Calculated properties

1. clean TiN(100) surface, reaction Ru(EtCp)(dmpd) → Ru(EtCp)* + dmpd* (Ru(EtCp)(dmpd) = (2,4-dimethylpentadienyl)(ethylcyclopentadienyl)ruthenium) at a full inhibitor layer of butanal (bound by butanal → C4H7O* + ½ H2; 5.6 per nm²), less one molecule per cell,, 1.78 nm² surface unit cell: optB88-vdW//r²SCAN+rVV10 (remark: not checked against measurements; from a constrained structure, not a true saddle) E_TS − E(separated reactants) 4.69 eV, surface reaction barrier starting from the adsorbed state 5.63 eV, transition-state destabilization by the inhibitor (positive if raised), inhibited minus uninhibited surface at their respective best sites 4.71 eV
2. amorphous SiO2 with 4.1 OH per nm², reaction O-[C4H12NSi]* + TiCl4 → O-TiCl3* + [C4H12NSi]Cl at a full inhibitor layer of bis(dimethylamino)dimethylsilane (bound by SiMe2(NMe2)2 + H* → SiC4H12N* + C2H7N; 2.1 per nm²), less one molecule per cell,, 1.45 nm² cell: rev-vdW-DF2//r²SCAN+rVV10 (remark: not checked against measurements; one patch of a glass that a learned potential made; the reference layer relaxed to a lower form; the slab has a lower form) E_TS − E(separated reactants) 1.35 eV, surface reaction barrier starting from the adsorbed state 1.62 eV, energy of the adsorbed products relative to the separated reactants 0.15 eV, reaction energy between isolated reactants and isolated products 0.43 eV